HSE03 predicts that Co₂PdSn₄ in R-3m ((0001) in-plane biaxial strain of +0.75%) has a computed band gap of 0.00 eV.
As measured, NiAs2 (β, rammelsbergite, marcasite type, Pnnm) has a band gap of 0.05 eV (ceramic, approximate thermal gap from 400-500 K data, sintered sample, resistivity versus temperature). r²SCAN predicts that NiAs₂ in C2/c has a computed band gap of 0.49 eV.
HISS predicts that TaTi₂Ru in P4/mmm has a computed band gap of 0.00 eV.
CAM-B3LYP predicts that chalcopyrite CuBSe2 in I-42d (-4.5% uniaxial strain along [001], other dimensions held) has a computed band gap of 4.96 eV.
LAK predicts that laitakarite (Bi₄Se₃) ((0001) in-plane biaxial strain of +3%) has a computed band gap of 0.00 eV.
HSE gives Cu₂HgZrSe₂Te₂ in Fmm2 ((100) in-plane biaxial strain of -1%) a computed band gap of 0.86 eV.
WC gives GaAlPBi in Pmm2 a computed band gap of 0.00 eV.
vdW-DF2 gives GaAl5P6 in C222 a computed band gap of 1.94 eV.
LDA+U gives DyAg₃Ga₂ in P6/mmm a computed band gap of 0.00 eV.
Experiment gives unstrained Cu0.8Ni0.2 (alloy) a band gap of 0 eV (metallic, no gap). HSE gives NiCu₄ in I4/m (constrained to the TiCu₄ lattice) a computed band gap of 0.00 eV.
r²SCAN gives CrMo in Fd-3m a computed band gap of 0.00 eV.
HSE gives InAl₃Sb₂As₂ in P3m1 a computed band gap of 0.42 eV.
optPBE-vdW gives BaAuIn₃ in I4mm ((110) in-plane biaxial strain of +2%) a computed band gap of 0.00 eV.
GGA-PBEsol predicts that W₃Ge in P4/mmm has a computed band gap of 0.00 eV.
Experimentally, Ti3Al (P63/mmc) has a band gap of 0 eV (metallic, no gap). HISS gives D019 Ti₃Al a computed band gap of 0.00 eV.
HSE predicts that HfSnS₂Te₂ in P-3m1 has a computed band gap of 0.00 eV.